Simulation summary

Crystal; Space group; Theory; Result; observed
trigonal potassium scandium molybdate; P3̄m1, #164; r2SCAN; "density 3.22 g cm⁻³; ΔE vs. competing phases -12 meV atom⁻¹; cohesion energy 5.80 eV per atom"; density = 3.21 g/cm³ (X-ray density)
Hf6Co7Ga16; Fm-3m; r2SCAN; theoretical bandgap 0.00 eV; -